Calculated properties

formula	space group	case	functional	remark	result
In$_2$Se	R-3m	-	r2SCAN	-	density of states N(E) averaged over approximately E$_F$ ± 0.2 eV 0.298 states/eV per atom
SrY$_3$Si$_4$	Cm	-	r2SCAN	-	calculated band-gap energy 0.00 eV
ordered ZnSi$_{0.75}$Ge$_{0.25}$N$_2$	P1	at 3 GPa	r2SCAN	without LO-TO splitting	top zone-centre optical mode 933 cm-1
CaO2	Pna21	-2% biaxial strain in the (001) plane	r2SCAN	without LO-TO splitting	top zone-centre optical mode 891 cm-1